Computed values

| Compound | Space group | Functional | Result |
|---|---|---|---|
| TiMoBe4 | P63/mmc | PBEsol | D_calc 4.77 g/cm^3; energy relative to the most stable decomposition products 14 meV per atom; electronic density of states at the Fermi level N(EF) 0.50 per eV per atom |
| CuAu3TeSe | R3m | HSE06+D3 | computed Eg 2.07 eV |
| CaMnFe4O8 | F-43m | r2SCAN+U | E_f -1.96 eV per atom |
| SrBiNbO5 | Pnma | r2SCAN | E_f -2.59 eV per atom |